r2SCAN gives Sc2RuAu (P4/mmm) an average Bader volume of Sc of 10.5 Å3, an average Bader volume of Ru of 24.1 Å3 and an average Bader volume of Au of 26.1 Å3.

r²SCAN+rVV10 predicts that triclinic C11H10F3IN2O3S (P-1, no. 2) has an average Bader volume of F of 15.7 Å3.

r2SCAN gives rhombohedral Al3La2Ru (R-3m, no. 166) an average Bader volume of La of 22.1 Å3, an average Bader volume of Ru of 26.3 Å3 and an average Bader volume of Al of 18.2 Å3.

r²SCAN+rVV10 gives monoclinic Cs2GeSSe2 (C2/m, no. 12) an average Bader volume of Cs of 39.7 Å3, an average Bader volume of Ge of 14.9 Å3, an average Bader volume of Se of 43.5 Å3 and an average Bader volume of S of 34.0 Å3.

r²SCAN+U+rVV10 predicts that rhombohedral Br8CoK3Na3 (R-3m, no. 166) has an average Bader volume of K of 21.4 Å3, an average Bader volume of Na of 9.7 Å3, an average Bader volume of Co of 12.2 Å3 and an average Bader volume of Br of 41.3 Å3.

r2SCAN gives monoclinic As2KNaO6 (C2/c, no. 15) an average Bader volume of K of 17.8 Å3, an average Bader volume of Na of 9.6 Å3, an average Bader volume of As of 8.5 Å3 and an average Bader volume of O of 17.5 Å3.

r²SCAN+rVV10 gives monoclinic C6H4CuN4O2 (P21/c, no. 14) an average Bader volume of Cu of 11.2 Å3, an average Bader volume of C of 9.0 Å3, an average Bader volume of O of 15.1 Å3, an average Bader volume of N of 13.7 Å3 and an average Bader volume of H of 6.1 Å3.

r2SCAN predicts that monoclinic AgNiS4 (P2/c, no. 13) has an average Bader volume of Ag of 18.7 Å3, an average Bader volume of Ni of 12.1 Å3 and an average Bader volume of S of 20.5 Å3.

r²SCAN+rVV10 gives monoclinic SbSeSn4Te2 (P2/m, no. 10) an average Bader volume of Sn of 25.0 Å3, an average Bader volume of Sb of 32.7 Å3, an average Bader volume of Te of 36.0 Å3 and an average Bader volume of Se of 30.2 Å3.

r²SCAN+rVV10 predicts that orthorhombic Se5SnSr2Te (Cmc21, no. 36) has an average Bader volume of Sr of 20.4 Å3, an average Bader volume of Sn of 21.4 Å3, an average Bader volume of Te of 28.2 Å3 and an average Bader volume of Se of 34.2 Å3.

r²SCAN+rVV10 predicts that triclinic Nb2S9 (P-1, no. 2) has an average Bader volume of Nb of 12.0 Å3 and an average Bader volume of S of 24.5 Å3.

r2SCAN predicts that tetragonal Al4Cr (I4/m, no. 87) has an average Bader volume of Cr of 15.7 Å3 and an average Bader volume of Al of 14.9 Å3.

r²SCAN+U predicts that trigonal F6MgNiZn (P-31c, no. 163) has an average Bader volume of Mg of 4.4 Å3, an average Bader volume of Zn of 8.5 Å3, an average Bader volume of Ni of 9.0 Å3 and an average Bader volume of F of 12.7 Å3.

r2SCAN gives Ti4Co8Ga3Ge (R-3m) an average Bader volume of Ti of 9.2 Å3, an average Bader volume of Co of 13.2 Å3, an average Bader volume of Ga of 13.0 Å3 and an average Bader volume of Ge of 14.7 Å3.

r2SCAN predicts that rhombohedral Al6Au12Ba (R-3m, no. 166) has an average Bader volume of Ba of 25.8 Å3, an average Bader volume of Au of 24.4 Å3 and an average Bader volume of Al of 7.0 Å3.

r²SCAN+U gives monoclinic CoFe2O9Sr3 (C2/m, no. 12) an average Bader volume of Sr of 15.1 Å3, an average Bader volume of Co of 7.0 Å3, an average Bader volume of Fe of 6.6 Å3 and an average Bader volume of O of 11.8 Å3.

r2SCAN predicts that Au7In3 (P-3c1) has an average Bader volume of Au of 20.3 Å3 and an average Bader volume of In of 16.5 Å3.

r2SCAN gives orthorhombic Cr5Rh6Ru (Immm, no. 71) an average Bader volume of Cr of 10.3 Å3, an average Bader volume of Ru of 14.6 Å3 and an average Bader volume of Rh of 16.1 Å3.

r2SCAN gives U3Ni4P4 (Immm) an average Bader volume of U of 19.6 Å3, an average Bader volume of Ni of 12.3 Å3 and an average Bader volume of P of 16.6 Å3.

r2SCAN gives trigonal K3O8RhV2 (P-3m1, no. 164) an average Bader volume of K of 18.1 Å3, an average Bader volume of Rh of 11.5 Å3, an average Bader volume of V of 7.5 Å3 and an average Bader volume of O of 15.2 Å3.

r2SCAN gives trigonal Cr5Se6 (P-31c, no. 163) an average Bader volume of Cr of 11.5 Å3 and an average Bader volume of Se of 26.8 Å3.

r²SCAN+rVV10 predicts that tetragonal CrCs4S4 (P42/nmc, no. 137) has an average Bader volume of Cs of 39.8 Å3, an average Bader volume of Cr of 10.2 Å3 and an average Bader volume of S of 37.3 Å3.

r2SCAN predicts that orthorhombic BaLa2O5Sc (Immm, no. 71) has an average Bader volume of Ba of 27.5 Å3, an average Bader volume of La of 19.6 Å3, an average Bader volume of Sc of 8.1 Å3 and an average Bader volume of O of 14.2 Å3.

r²SCAN+rVV10 predicts that orthorhombic MnNbS8Ta2 (Pmm2, no. 25) has an average Bader volume of Mn of 9.8 Å3, an average Bader volume of Ta of 12.3 Å3, an average Bader volume of Nb of 12.4 Å3 and an average Bader volume of S of 22.8 Å3.